With HSE06 (VASP, on a learned potential's structure, mesh: 2), we obtain for bismuth diffusing via Si⁰–Si³⁺–O at the SiO2/Si(001) interface strained by -0.5% (model A, entry 1: d(Si–Si) = 2.39 Å, ∠Si–O–Si = 118°) an E_mig of 0.83 eV. Calculations on substitutional B on Si site 2 of plane 2, with 4 Si nearest neighbors, in sample 3 of an amorphous Ni0.50Si0.50 contact to Si with r²SCAN (VASP, unrelaxed, k points: 2) yield a dopant segregation energy referenced to the bulk of -0.23 eV and a ΔΦ_Bn of 0.269 eV. Calculations on chemisorbed O on 1 ML Pt/Ir(111) after dosing 3 L of O2 at 250 K with r²SCAN (VASP) yield an E_ads of the last O atoms of -0.73 eV and an average oxygen chemisorption energy of -0.66 eV. Calculations on As for Ge in plane 2 (site 3, with 1 Ge and 3 Si as neighbours) at a contact of amorphous Ti0.33(Si,Ge)0.67 on Si0.5Ge0.5, sample 3 with r²SCAN (VASP, relaxed, k points: 4) yield a dopant segregation energy referenced to the bulk of -0.72 eV, a ΔΦ_Bn of -0.562 eV and a dopant-induced volume change ΔV of -1.42 Å^3. Calculations on Si hopping along Si¹⁺-Ge(for Si¹⁺)-O at a Si(111)/SiO2 interface, model A (entry 16: Si-Si 2.30 Å, Si-O-Si 135°) with r²SCAN (VASP, relaxed, mesh: 3, spin orbit: False) yield an E_mig of 2.34 eV. Calculations on model 2 of the Σ5(310) boundary in copper doped with carbon at interstitial position 2 with r²SCAN (our DFT code, on a learned potential's structure, grain ang: 14, mesh ang: 32, relaxed ang: 10) yield a segregation energy normalized by the number of defects of -0.23 eV. Calculations on the insertion of CCl(NH2) into H3Si-SiH2CH3 with CCSD(T) (Psi4, basis: cc-pV(T+d)Z) yield an insertion barrier relative to separated reactants of 37.42 kJ/mol. With r²SCAN (VASP, unrelaxed), we obtain for As_Si at the a-Ti0.50Si0.50/Si contact (plane 4, site 6, 4 Si neighbours, wide sample 6) a dopant segregation energy referenced to the bulk of -0.39 eV and a ΔΦ_Bn of -0.415 eV. With r²SCAN (VASP, on a learned potential's structure, grain ang: 15, mesh ang: 45, relaxed ang: 10), we obtain for a (10-12) grain boundary in Ru with S in hole 2 a segregation energy normalized by the number of defects of -1.55 eV. With r²SCAN (CP2K, relaxed, arrangements: 3, test path: True), we obtain for O hopping along Si⁰-Si¹⁺-O at a Si(111)/SiO2 interface, model E (entry 21: Si-Si 2.38 Å, Si-O-Si 127°) at -1.5% strain an E_mig of 5.16 eV. Calculations on O2 on the Re(0001) surface with 1/4 monolayer of preadsorbed oxygen with the mean of r²SCAN and BEEF-vdW yield an activation barrier for dissociation of O2 of 0.00 eV, an energy of dissociative adsorption of O2 of -6.50 eV and a WF before O2 adsorption of 5.23 eV. Calculations on Ge-site B at the junction of amorphous Ti0.50Ge0.50 with Ge (sample no. 1, layer 1, site no. 1, local environment: 1 Ti, 4 Ge) with r2SCAN meta-GGA yield a dopant-induced volume change ΔV of -16.1 Å^3, a remaining energy difference once the dopant is removed of 5e-05 eV and an absolute value of the volume change that persists after the dopant is removed of 0.26 Å^3. With kinetic Monte Carlo on BEEF-vdW (VASP), we obtain for oxygen on a monolayer of Pt on Ru(0001), after 100 L of O2 at 300 K an oxygen surface coverage of 0.00 ML. With r²SCAN (CP2K, relaxed, mesh: 1), we obtain for Li migration in the +1 charge state along the O–Si⁴⁺–O path at a thick Si(001)/SiO2 interface (model D, around site 21, Si–O–Si angles 135° and 130°) a defect formation energy E_form (atom referenced to its energy in c-Si, reference host in the same charge state) of -2.57 eV. With kinetic Monte Carlo on the mean of r²SCAN and BEEF-vdW, we obtain for the oxygen adlayer formed by exposing Os(0001) to 3 langmuirs of O2 at 300 K an oxygen surface coverage of 0.34 ML. With r2SCAN meta-GGA, we obtain for Ga_Si at the a-Ti0.50(Si,Ge)0.50/Si0.5Ge0.5 interface (wide sample 3, layer 3, site 1, nearest neighbors: 1 Ge, 3 Si) a dopant-induced volume change ΔV of 0.959 Å^3, a remaining energy difference once the dopant is removed of 0.00014 eV and an absolute value of the volume change that persists after the dopant is removed of 0.058 Å^3. Calculations on the F-doped W Σ3(111) grain boundary (interstitial site 1) with r2SCAN meta-GGA yield a segregation energy normalized by the number of defects of -2.73 eV, a specific grain-boundary energy of 0.11 J/m^2, an excess volume per unit area of 0.606 Å and a RA of 1.677 fΩ m². With r²SCAN (CP2K, relaxed, mesh: 1), we obtain for B migration along the Si⁰-Si³⁺-O path at the Si(110)/SiO2 interface (model E, entry 6, Si-Si bond length 2.39 Å, Si-O-Si angle 125°) in the +1 charge state a final-state energy relative to the initial state of the hop of -0.360 eV. Calculations on P_Si at the a-Ti0.50Si0.50/Si contact (plane 5, site 8, 4 Si neighbours, wide sample 1) with HSE06 (VASP, unrelaxed) yield a dopant segregation energy referenced to the bulk of -0.27 eV and a ΔΦ_Bn of -0.476 eV. With BEEF-vdW (VASP), we obtain for O2 on the Ti(0001) surface with 1/4 monolayer of preadsorbed oxygen an activation barrier for dissociation of O2 of 0.00 eV, an energy of dissociative adsorption of O2 of -10.65 eV and a WF before O2 adsorption of 4.47 eV. With HSE06 hybrid DFT, we obtain for the Si⁴⁺–O–Si⁴⁺ diffusion path of phosphorus (charge state +1) across site 5 (Si–O–Si = 125°) in a-SiO2 structure A a defect formation energy E_form (atom referenced to its energy in c-Si, reference host in the same charge state) of -1.56 eV, a final-state energy relative to the initial state of the hop of 0.150 eV and an E_mig of 2.35 eV. Calculations on substitutional Ga on Si site 1 of plane 4, with 4 Si nearest neighbors, in sample 11 of an amorphous Ti0.50Si0.50 contact to Si with HSE06+SOC yield a dopant segregation energy referenced to the bulk of -1.09 eV and a ΔΦ_Bn of 0.525 eV. With r²SCAN (VASP, unrelaxed), we obtain for B for Si in plane 2 (site 5, with 4 Si as neighbours) at a contact of amorphous Ti0.50Si0.50 on Si, wide sample 6 a dopant segregation energy referenced to the bulk of -0.63 eV and a ΔΦ_Bn of 0.153 eV. With CCSD(T) (Psi4, basis: cc-pV(T+d)Z), we obtain for the insertion reaction of SiH(SiH3) with the H3Si–PH2 σ bond an insertion barrier relative to separated reactants of -21.90 kJ/mol.